We ran the RPA on the bulk modulus (on r2SCAN's orbitals) on CeThO4 [P4/mmm] and found that its B0 (RPA) is 202 GPa.

We ran the RPA on the bulk modulus (on r2SCAN's orbitals) on orthorhombic Al2Ta2Zr2HfSi [Cmcm] and found that its B0 (RPA) is 149 GPa.

When tetragonal Al5Hf2Ge [P-4m2] is calculated with the RPA on the bulk modulus (on r2SCAN's orbitals), the B0 (RPA) is 111 GPa.

When Nb3N [C2221] is calculated with the RPA on the bulk modulus (on r2SCAN's orbitals), the B0 (RPA) is 228 GPa.

When rhombohedral ZnRe3Zr2 [R-3m] is calculated with the RPA on the bulk modulus (on r2SCAN's orbitals), the B0 (RPA) is 214 GPa.

We ran the RPA on the bulk modulus (on r2SCAN's orbitals) on Ti2Ta2N3 [R-3m] and found that its B0 (RPA) is 287 GPa.

We ran the RPA on the bulk modulus (on r2SCAN's orbitals) on monoclinic W3Al2N6 [Cm] and found that its B0 (RPA) is 306 GPa.

We ran the RPA on the bulk modulus (on r2SCAN's orbitals) on hexagonal MoW2N6 [P-62m] and found that its B0 (RPA) is 347 GPa.